First-principles data

[r²SCAN ΔSCF] monoclinic zirconium(IV) oxide, Mg_Zr–V_O, charge -2, on the O site with 4 Zr at 2.15 to 2.27 Å, atom: Zr with 6 O at 2.09 to 2.22 Å, 2.1 Å from the defect (remark: such values missed their lab check, which had only other elements): core-level Zr 3d binding-energy shift (relative to the perfect crystal) = -1.43 eV, initial-state part of the Zr 3d shift (relative to the perfect crystal) = -0.85 eV, final-state (screening) part of the Zr 3d shift (relative to the perfect crystal) = -0.58 eV